[r2SCAN ΔSCF on HSE06 geometries] HfO2/SiO2 on Si0.75Ge0.25(001) strained to Si, Ge atom (bonded to 2 Si at 2.35 Å, 1 P at 2.35 Å and 1 Ge at 2.45 Å; bonded to the added P; 1.8 Å into the Si0.75Ge0.25 from the Si0.75Ge0.25/SiO2 interface at the channel's lower face) at a Si dangling bond (backed by two Ge and one Si) with P in place of the Si (charge 0; 0.5 Å into the Si0.75Ge0.25 from the Si0.75Ge0.25/SiO2 interface at the channel's lower face) in a stack (remark: atoms' shifts narrowly missed their lab check; one small model of the interface; the alloy is an ordered stand-in): E_B(Ge 2p, with defect) − E_B(Ge 2p, same atom without defect) = 0.27 eV